First-principles data

Formula; Case; Method; Remark; Result
single Au adatom on clean Ge(100)-p(2×2) with buckled dimers; unreacted with the surface; r²SCAN+rVV10; "this method missed its lab check; may include a change of the surface itself"; E_b = E_slab + E_atom − E_slab+atom 3.13 eV
amorphous TiO2 with 4.1 OH per nm²; "reaction BuPO3H2* → BuPO3H2 at a full inhibitor layer of butylphosphonic acid (bound by BuPO3H2 + OH* → PC4H10O3* + H2O; 3.4 per nm²), 1.46 nm² cell"; HSE06-D3(BJ)//r²SCAN+rVV10; "r2SCAN+rVV10 missed its lab check on layers' densities and losses; from a constrained structure, not a true saddle; one patch of a glass that a learned potential made"; reaction barrier 0.03 eV